Simulation summary

| formula | symmetry | case | theory | remark | result |
|---|---|---|---|---|---|
| Pt1 S1 Se3 Ta1 | P3m1 | neutral Se on the S site, 24 atoms per supercell, pure elements as reference | AM05 | doubtful: it includes the strain energy of another functional's geometry | formation energy 0.2 eV |
| BaPo | Fm-3m | (110) surface, 7.5 Å film | GGA-PBEsol | - | surface energy 0.6 J/m² |